Compound  Space group  Case  Theory  Remark  Formation enthalpy [eV]
C4 Cr1 Ti4 V1  C2/m  point defect v_C[0] (next to 1 Cr, 3 Ti and 2 V), 30-atom cell, μi = μi(pure element)  DFT-r2SCAN  doubtful: it includes the strain energy of another functional's geometry  1.81
Br1 N1 Zr1  Pmmn  point defect V_Br[0], 24-atom cell, μi = μi(pure element)  DFT (LDA)  doubtful: it includes the strain energy of another functional's geometry  4.09